Simulation summary

Task: estimate the r2SCAN meta-GGA result for CaCuSi (P-6m2, hexagonal).
Answer: 3d-projected electron count per Cu site in the occupied bands 9.7, occupied Cu 3d band centre relative to EF -3.34 eV, 3p-projected electron count per Si site in the occupied bands 3.8 and occupied Si 3p band centre relative to EF -2.12 eV

Task: estimate the r2SCAN meta-GGA result for Mg2Cu2Si (C2/c, monoclinic).
Answer: ε″ (interband, 0.5 eV) 74, ε″ (interband, 0.75 eV) 52, ε″ (interband, 1 eV) 38, ε″ (interband, 1.25 eV) 36, ε″ (interband, 1.5 eV) 30 and ε″ (interband, 2 eV) 24

Task: estimate the r2SCAN+rVV10 result for CuBi (Pmma, orthorhombic).
Answer: average atomic basin volume of copper from Bader analysis 13.1 Å^3 and average atomic basin volume of bismuth from Bader analysis 30.2 Å^3

Task: estimate the r2SCAN meta-GGA result for La2IrZn7 (P-4m2, tetragonal).
Answer: N(EF) 0.52 per eV per atom

Task: estimate the r2SCAN meta-GGA result for BaMg2Ni (Cmcm, orthorhombic).
Answer: 400–700 nm absorption cross section per volume of a sphere in water in the small-particle limit 22 μm²/μm³ and 700–1350 nm absorption cross section per volume of a sphere in water in the small-particle limit 6.5 μm²/μm³

Q: What does r2SCAN+rVV10 give for Rb4YNp3S8 (R-3m)?
A: The closest Y–S contact distance is 2.78 Å, the closest Np–S contact distance is 2.82 Å and the closest Rb–S contact distance is 3.31 Å.

Q: What does r2SCAN shifted to the HSE06 gap give for Na2Li2P2S6 (C2/m)?
A: The principal refractive index at 589 nm (axis nearly normal to the ab plane) is 2.08, the n (λ = 589 nm, E at 3° to a) is 2.15 and the index of refraction along b at a wavelength of 589 nm is 2.22.

Q: What does r2SCAN+rVV10 give for C13H14CoN2O8S2 (P-1, triclinic)?
A: The mean atomic volume is 10 Å³ per atom.

Task: estimate the r2SCAN + SOC result for C4H5N3O4S (P21/c).
Answer: r²SCAN bandgap including SOC 3.16 eV

Q: What does r2SCAN meta-GGA give for ZrPd12Al3 (P4/mmm, tetragonal)?
A: The resistivity × MFP, worst axis is 25.6 ×10⁻¹⁶ Ω m².

Q: What does r2SCAN meta-GGA give for YCo2Al8 (Pbam, orthorhombic)?
A: The average atomic basin volume of yttrium from Bader analysis is 16.3 Å^3, the average atomic basin volume of cobalt from Bader analysis is 30.9 Å^3 and the average atomic basin volume of aluminum from Bader analysis is 11.9 Å^3.

Task: estimate the r2SCAN meta-GGA result for Ti3As (P42/n, tetragonal).
Answer: single-crystal elastic constant C11 236 GPa, single-crystal elastic constant C12 95.9 GPa, single-crystal elastic constant C13 86.1 GPa, single-crystal elastic constant C33 240 GPa, single-crystal elastic constant C44 73.5 GPa and single-crystal elastic constant C66 74.3 GPa